Task: estimate the RPBE//r2SCAN+rVV10 result for the etch step (*O)SiF3 + HF(g) + HF(g) → *OH + HF(g) + SiF4(g) (HF breaking the last Si-O back bond, with a second HF as the proton's relay; once the site has reacted with 2 HF) on amorphous SiO2 surface with an OH density of 4.1 nm⁻² (four-coordinate silicon site, initial bond distances 1.57, 1.57 and 1.57 Å to fluorine and 1.59 Å to oxygen, 1.45 nm² cell) (remark: r2SCAN+rVV10 missed its lab check on barriers; a higher saddle may lie on the way; a lower path may exist; one patch of a glass that a learned potential made; one site of one small amorphous model; the surface is metastable, as it has a lower form).
Answer: energy barrier from the adsorbed state 1.67 eV, ΔE_TS (relative to the separated reactants) 0.88 eV, reverse activation energy from the adsorbed products 0.99 eV and overall activation energy with desorption included, taken as the largest climb from any state to a later one 1.67 eV

Task: estimate the ωB97M-V//r2SCAN+rVV10 result for the reaction CH3* + H* → CH4(g) (recombinative desorption) at two neighbouring top atoms (Ga-CH3 and Ga-H) on otherwise H-covered Al0.25Ga0.75N(0001) (H on three top atoms in four, 1.04 nm² cell) (remark: r2SCAN+rVV10 missed its lab check on barriers; one random arrangement of the alloy).
Answer: activation barrier 2.83 eV and reverse activation energy from the adsorbed products 0.75 eV